beta-trisilicon tetranitride by GGA-PBEsol => nearest-neighbor Si–N distance (4 N atoms) 1.74 angstrom, longitudinal force constant Φ_L(Si–N) for the 4 N atoms nearest to Si 15.6 eV/Å²